Formula, Symmetry, Functional, Result
La5AuSe8, I-4, r²SCAN+rVV10, band gap pressure coefficient 6.5 meV/GPa; calculated band gap volume deformation potential -0.43 eV; calculated volume deformation potential of the minimum direct band gap -0.38 eV; bulk modulus of elasticity 65.6 GPa
Ti6NbAl5, Cmmm, r²SCAN, ρλ figure of merit along the worst transport axis 26.4 ×10⁻¹⁶ Ω m²; spin polarization of the current 13 %
MnHf4(PO4)6, R-3, r²SCAN+U, electron density-of-states effective mass 5.5 m0; effective conduction band density of states (300 K) 3.2e+20 cm^-3; energy of the next same-spin conduction band above the lowest conduction band 0.50 eV; separation between the spin-up and spin-down conduction band minima 0.66 eV; effective mass of holes 4.4 m0; hole DOS mass m_dh 8.0 m0
SmBiO3, C2/m, r²SCAN, E(VB) − E(VB−1) 0.42 eV
Ca2Ni2Sn3, C2/m, r²SCAN, mean atoms-in-molecules (AIM) basin volume for Ca 14.8 Å^3; mean atoms-in-molecules (AIM) basin volume for Ni 19.1 Å^3; mean atoms-in-molecules (AIM) basin volume for Sn 27.5 Å^3
Mg4Cu2Ga5, P2/m, r²SCAN, calculated energy band gap 0.00 eV
YMgRhSi2, C2/m, r²SCAN, elastic modulus c44 44.3 GPa; elastic modulus c55 52.6 GPa; elastic modulus c66 77.1 GPa; elastic modulus c15 -3.0 GPa; elastic modulus c25 -4.8 GPa; elastic modulus c35 -12.5 GPa
SO3, P21/c, r²SCAN+rVV10 shifted to the HSE06 gap, static index of refraction (electronic only) 1.65; high-frequency relative permittivity 2.71; 589 nm refractive index 1.66; long-wavelength Δn 0.026; refractive-index anisotropy at 589 nm 0.025; Abbe's number 69